- NbTi2S6 (C2/m): r2SCAN+rVV10 Ti–S nearest-neighbor distance 2.41 Å, Nb–S nearest-neighbor distance 2.45 Å